Computed values

ZrSnO4 (Pc) by PBEsol (remark: doubtful) => average nearest-neighbor distance at the 7-coordinate Sn site 2.214 Å
Sn<sub>3</sub>ZrO<sub>8</sub> (P2, no. 3) by PBE => average nearest-neighbor distance at the 7-coordinate Sn site 2.273 Å